r2SCAN+rVV10 gives InCl3 adsorbate on Si(111) with a complete Si–H termination layer (not dissociated, surface concentration 0.87E14 cm-2) an E_def(surface) of 0.06 eV, an adsorbate deformation energy of 0.08 eV, an interaction energy of the deformed adsorbate and surface of -0.76 eV, a nonlocal dispersion contribution to the adsorption energy of -0.27 eV, an adsorption-induced change in zero-point energy of 0.01 eV and an ω_max of the adsorbate (harmonic) of 372 1/cm. r2SCAN+rVV10 predicts that 3-hexyne adsorbed on dried amorphous SiO2, with strained, exposed Si and 1.4 free OH per nm² (not dissociated, surface concentration 0.69E14 cm-2) (remark: one small patch, and a learned potential made the glass; the surface is metastable, as it has a lower form; at best metastable, as a reacted form is lower in r2SCAN+rVV10) has an E_def(surface) of 0.70 eV, an adsorbate deformation energy of 0.05 eV, an interaction energy of the deformed adsorbate and surface of -1.62 eV and a nonlocal dispersion contribution to the adsorption energy of -0.40 eV. r2SCAN+rVV10 predicts that Ru(EtCp)2 adsorbed on fluorinated monoclinic HfO2(-111), with 18.3 F per nm² (coverage 0.76 per nm², intact) (remark: the surface is metastable, as it has a lower form; a bond of the surface opens) has an E_def(surface) of 0.12 eV, an adsorbate deformation energy of 0.02 eV, an interaction energy of the deformed adsorbate and surface of -0.90 eV and a nonlocal dispersion contribution to the adsorption energy of -0.55 eV. r2SCAN+rVV10 gives NiCp2 adsorbed on hydroxylated α-Al2O3(0001), with 15.3 bridging OH per nm² (not dissociated, surface concentration 0.73E14 cm-2) an E_def(surface) of 0.02 eV, an adsorbate deformation energy of 0.01 eV, an interaction energy of the deformed adsorbate and surface of -0.78 eV and a nonlocal dispersion contribution to the adsorption energy of -0.43 eV.